First-principles data

crystal, space group, functional, average first-shell bond length around the Cu site [Å]
monoclinic Cu2Te2S, "C2/m, No. 12", r²SCAN, 2.576